Simulation summary

crystal  symmetry  system  theory  remark  surface energy γ [J m⁻²]
rhombohedral Ca2 N1  #166  (11-20) surface, film thickness 9.0 Å  PBE  -  0.8
trigonal Pb1 Si2  #156  (11-20) surface, film thickness 4.2 Å  RPBE  -  0.5
tetragonal Ag1 In1 Te2  #122  (110) surface, film thickness 4.6 Å  PBEsol  doubtful: it includes the strain energy of another functional's geometry  0.3
orthorhombic Mo2 Ti1  #69  (010) surface, film thickness 4.6 Å  PBE  -  2.5
orthorhombic In1 Pd2 Sb1  #31  (100) surface, film thickness 7.9 Å  PET-OMat-S (machine-learned potential)  -  0.8
B3 AlP  -  (110) surface, film thickness 7.7 Å  revPBE+D3(BJ)  doubtful: it includes the strain energy of another functional's geometry  1.3
rhombohedral Cl1 H1 Li2  #166  (11-20) surface, film thickness 11.6 Å  PBEsol  -  0.3
orthorhombic Si4 Ta1 W1  #65  (010) surface, film thickness 8.0 Å  r²SCAN  -  2.3